Simulation summary

HfWN2 (space group P-6m2) by PET-OMAD-S (machine-learned potential) (remark: without LO-TO splitting) => top optical phonon 587 cm-1
Ge2MoSi2Ti (space group F222) by SevenNet-0 (machine-learned potential) (remark: without LO-TO splitting) => top optical phonon 319 cm-1
PbSnSSe (space group R3m) by DFT (PBEsol) (remark: without LO-TO splitting) => top optical phonon 185 cm-1
Li4SSe (space group R-3m) by DFT (PBE) (remark: without LO-TO splitting) => top optical phonon 401 cm-1
B2NP (space group R3m) by PET-OMat-S (machine-learned potential) (remark: without LO-TO splitting) => top optical phonon 984 cm-1
Ga2InSb3 (space group I-4m2) by PET-MAD-S 1.6 (machine-learned potential) (remark: without LO-TO splitting) => top optical phonon 212 cm-1
Nb5CN4 (space group I4/m) by SevenNet-0 (machine-learned potential) (remark: without LO-TO splitting) => top optical phonon 674 cm-1
BCTi2 (space group P2_1/m) by DFT (PBEsol) (remark: without LO-TO splitting) => top optical phonon 768 cm-1